First-principles data

According to r²SCAN, V_{Hf}⁰ in MnHf₂Ba₃O₉ in #164 (calculated in a cell of 30 atoms) (remark: doubtful: the moment doesn't fit the electron count, so bands are partly filled on this k-mesh) has a theoretical widest gap near the Fermi level of 1.379 eV and a theoretical gap between filled and empty levels of 0.000 eV.
According to r²SCANh, VAlSrO₅ in #15 has a theoretical widest gap near the Fermi level of 3.521 eV and a theoretical gap between filled and empty levels of 3.521 eV.